Simulation summary

When the gas-phase reaction Ru(dmbd)(CO)2 + Si(NH2)4 → RuH(NHSi(NH2)3)(dmbd)(CO)2 (second reactant: a molecular model of an amino group; surface modeled: silicon nitride; dmbd: 2,3-dimethylbutadiene) is calculated with ωB97M-V//ωB97X-D3(BJ) (remark: not checked against measurements; the new group bends back onto the metal, which a surface may not allow), the enthalpy change from reactants to products at 298 K is -31.0 kJ/mol, the ΔG$_r$ at 1 bar and 100 °C is 38.6 kJ/mol, the ΔG$_r$ at 1 bar and 200 °C is 58.3 kJ/mol, the ΔG$_r$ at 1 bar and 300 °C is 78.1 kJ/mol and the ΔG$_r$ at 1 bar and 400 °C is 97.9 kJ/mol.

When the gas-phase protolysis Rh(EtCp)(chd) + PH3 → Rh(PH2)(chd) + EtCpH (EtCpH: 1-ethylcyclopentadiene, chd: 1,3-cyclohexadiene) is calculated with PBE0-D3(BJ)//ωB97X-D3(BJ) (remark: the same calculation in ωB97M-V missed its lab check on transition metals' reaction enthalpies), the enthalpy change from reactants to products at 298 K is 164.3 kJ/mol.

We ran PBE0-D3(BJ)//ωB97X-D3(BJ) on the bimolecular gas-phase abstraction step SiCl$_3$ + ZrF$_4$ → SiCl$_3$F + ZrF$_3$ (remark: the same calculation in ωB97M-V missed its lab check on transition metals' reaction enthalpies) and found that its enthalpy change from reactants to products at 298 K is 17.3 kJ/mol.

When the gas-phase proton-transfer reaction Ga(CH$_3$)I$_2$ + HI → GaI$_3$ + CH$_4$ is calculated with PBE0-D3(BJ)//ωB97X-D3(BJ), the enthalpy change from reactants to products at 298 K is -123.4 kJ/mol.

We ran PBE0-D3(BJ)//ωB97X-D3(BJ) on the gas-phase ligand exchange RhHCl2 + SiH4 → RhH2Cl + SiH3Cl (remark: not checked against measurements) and found that its enthalpy change from reactants to products at 298 K is -50.5 kJ/mol.

When the gas-phase reaction Rh(C$_2$H$_4$)$_2$(acac) + HF → RhH(C$_2$H$_4$)$_2$(acac)F (acac: acetylacetonate) is calculated with r2SCAN-D4//ωB97X-D3(BJ) (remark: the same calculation in ωB97M-V missed its lab check on transition metals' reaction enthalpies), the enthalpy change from reactants to products at 298 K is 45.5 kJ/mol.

We ran ωB97M-V//ωB97X-D3(BJ) on the homogeneous gas-phase silylation step SiH$_2$I$_2$ + SiHCl$_3$ → SiHI$_2$SiCl$_3$ + H$_2$ (remark: not checked against measurements) and found that its enthalpy change from reactants to products at 298 K is 9.5 kJ/mol, its ΔG$_r$ at 1 bar and 100 °C is 27.5 kJ/mol, its ΔG$_r$ at 1 bar and 200 °C is 33.1 kJ/mol, its ΔG$_r$ at 1 bar and 300 °C is 38.6 kJ/mol and its ΔG$_r$ at 1 bar and 400 °C is 44.1 kJ/mol.

When the bimolecular gas-phase abstraction step GeH3 + PtCl2(CO)2 → GeH3Cl + PtCl(CO)2 is calculated with r2SCAN-D4//ωB97X-D3(BJ) (remark: the same calculation in ωB97M-V missed its lab check on transition metals' reaction enthalpies; strong spin-orbit coupling is left out), the enthalpy change from reactants to products at 298 K is -77.4 kJ/mol.

We ran ωB97M-V//ωB97X-D3(BJ) on the gas-phase ligand-exchange reaction TiHBr$_3$ + AlH$_3$ → TiH$_2$Br$_2$ + AlH$_2$Br (remark: not checked against measurements) and found that its enthalpy change from reactants to products at 298 K is 26.7 kJ/mol, its ΔG$_r$ at 1 bar and 100 °C is 17.7 kJ/mol, its ΔG$_r$ at 1 bar and 200 °C is 14.7 kJ/mol, its ΔG$_r$ at 1 bar and 300 °C is 11.5 kJ/mol and its ΔG$_r$ at 1 bar and 400 °C is 8.2 kJ/mol.

When the gas-phase proton-transfer reaction InCl$_3$ + PH$_3$ → In(PH$_2$)Cl$_2$ + HCl is calculated with PW6B95-D3(BJ)//ωB97X-D3(BJ), the enthalpy change from reactants to products at 298 K is 35.0 kJ/mol.

We ran r2SCAN-D4//ωB97X-D3(BJ) on the gas-phase oxidative addition RhCl3 + H2O → RhH(OH)Cl3 (remark: the same calculation in ωB97M-V missed its lab check on transition metals' reaction enthalpies; a ground state's spin is unsure; a species has a lower, rearranged form) and found that its enthalpy change from reactants to products at 298 K is 19.8 kJ/mol.

When the gas-phase reaction Mo(N(CH3)2)4 + cyclo[NHSiH2NHSiH2] → Mo(cyclo[NSiH2NHSiH2])(N(CH3)2)3 + HN(CH3)2 (second reactant: a molecular model of a silazane ring of two Si; surface modeled: silicon nitride) is calculated with PBE0-D3(BJ)//ωB97X-D3(BJ) (remark: not checked against measurements; a structure keeps a stray imaginary mode), the enthalpy change from reactants to products at 298 K is -3.7 kJ/mol.

We ran r2SCAN-D4//ωB97X-D3(BJ) on the gas-phase ligand-exchange reaction WH$_3$F$_3$ + SiH$_4$ → WH$_4$F$_2$ + SiH$_3$F (remark: not checked against measurements) and found that its enthalpy change from reactants to products at 298 K is 7.3 kJ/mol.

When the gas-phase proton-transfer reaction SiCl(CH$_3$)$_3$ + CH$_3$CH$_2$OH → Si(CH$_3$)$_3$(OCH$_2$CH$_3$) + HCl is calculated with r2SCAN-D4//ωB97X-D3(BJ), the enthalpy change from reactants to products at 298 K is 5.6 kJ/mol.

When the gas-phase protolysis Ni(CH2CHCH2)Cp + HBr → Ni(CH2CHCH2)Br + CpH is calculated with PW6B95-D3(BJ)//ωB97X-D3(BJ) (remark: the same calculation in ωB97M-V missed its lab check on transition metals' reaction enthalpies), the enthalpy change from reactants to products at 298 K is 32.2 kJ/mol.

We ran r2SCAN-D4//ωB97X-D3(BJ) on the gas-phase ligand-exchange reaction ReF$_6$ + Al(CH$_3$)$_2$Cl → ReClF$_5$ + Al(CH$_3$)$_2$F (remark: not checked against measurements; strong spin-orbit coupling is left out) and found that its enthalpy change from reactants to products at 298 K is -15.4 kJ/mol.

We ran CCSD(T)//ωB97X-D3(BJ) on the gas-phase ligand-exchange reaction W(CH$_3$)F$_5$ + Al(CH$_3$)$_3$ → W(CH$_3$)$_2$F$_4$ + Al(CH$_3$)$_2$F (remark: not checked against measurements) and found that its enthalpy change from reactants to products at 298 K is -88.4 kJ/mol.

We ran CCSD(T)//ωB97X-D3(BJ) on the gas-phase ligand exchange ScCl3 + Si(CH3)3(N(CH3)2) → Sc(N(CH3)2)Cl2 + SiCl(CH3)3 (remark: not checked against measurements) and found that its enthalpy change from reactants to products at 298 K is 25.1 kJ/mol.

When the gas-phase ligand-exchange reaction RhF$_6$ + In(CH$_3$)$_3$ → Rh(CH$_3$)F$_5$ + In(CH$_3$)$_2$F is calculated with ωB97M-V//ωB97X-D3(BJ) (remark: not checked against measurements; a species has a lower, rearranged form; a species is a high-lying quartet, not what would really form), the enthalpy change from reactants to products at 298 K is -209.0 kJ/mol, the ΔG$_r$ at 1 bar and 100 °C is -219.8 kJ/mol, the ΔG$_r$ at 1 bar and 200 °C is -222.9 kJ/mol, the ΔG$_r$ at 1 bar and 300 °C is -226.1 kJ/mol and the ΔG$_r$ at 1 bar and 400 °C is -229.3 kJ/mol.

When the gas-phase abstraction Ru(dmbd)(CO)3 + O → Ru(CH3C(CH2)C(CH2)CH2)(CO)3 + OH (dmbd: 2,3-dimethylbutadiene) is calculated with PBE0-D3(BJ)//ωB97X-D3(BJ) (remark: the same calculation in ωB97M-V missed its lab check on transition metals' reaction enthalpies), the enthalpy change from reactants to products at 298 K is -47.1 kJ/mol.

When the gas-phase ligand-exchange reaction GaH$_2$(C$_2$H$_5$) + BH$_3$ → GaH$_3$ + BH$_2$CH$_2$CH$_3$ is calculated with PW6B95-D3(BJ)//ωB97X-D3(BJ) (remark: not checked against measurements), the enthalpy change from reactants to products at 298 K is -29.9 kJ/mol.

We ran r2SCAN-D4//ωB97X-D3(BJ) on the gas-phase reaction HfCp2Cl2 + cyclo[OSiH2OSiH2OSiH2] → Hf(OSiH2OSiH2OSiH2(cyclo[CHCHCHCHCH]))CpCl2 (second reactant: a molecular model of a siloxane ring of three Si; surface modeled: silica) (remark: not checked against measurements) and found that its enthalpy change from reactants to products at 298 K is 27.8 kJ/mol.

When the gas-phase formation of WH(O)2Cl and Al(CH3)2Cl from WO2Cl2 and AlH(CH3)2 via ligand exchange is calculated with r2SCAN-D4//ωB97X-D3(BJ) (remark: not checked against measurements), the enthalpy change from reactants to products at 298 K is -37.9 kJ/mol.

We ran CCSD(T)//ωB97X-D3(BJ) on the formation of MoO(OH)BrCl$_2$ from MoO$_2$Cl$_2$ and HBr via gas-phase addition (remark: not checked against measurements) and found that its enthalpy change from reactants to products at 298 K is 16.1 kJ/mol.